Computed values

crystal & case & theory & mean Born effective charge of Y [e] & mean Born effective charge of Hf [e] & mean Born effective charge of Zr [e] & mean Born effective charge of O [e] \\
\hline
polar orthorhombic (Pca21) Hf0.5Zr0.5O2 with Y on 6.25% of the cation sites and compensating vacancies on 1.56% of the O sites & (111) film at -1% biaxial strain, one quasi-random Hf15Zr15Y2O63 cell & r²SCAN+rVV10 & 3.98 & 5.21 & 5.29 & -2.63 \\